Simulation summary

Crystal	Space group	System	Method	Remark	Result
NiAs-type SnCu	-	uniaxial [0001] strain of -3%	DFT-LDA	without LO-TO splitting	highest zone-center phonon frequency 304 cm⁻¹
Chevrel phase LuMo6S8	-	under biaxial strain of +2.4% in the (0001) plane	GGA-PBEsol	doubtful	density of states within about 0.4 eV of the Fermi level 0.280 states/eV per atom
calcium palladium arsenide (CaPd2As2)	I4/mmm, No. 139	-	PET-MAD-S 1.6 (machine-learned potential)	-	formation energy -0.79 eV per atom
tin zinc oxide (Sn2ZnO3)	C2/m, No. 12	-	r²SCAN	-	shortest distance from Sn to its first shell of neighbours 2.155 Å; longest distance from Sn to its first shell of neighbours 2.209 Å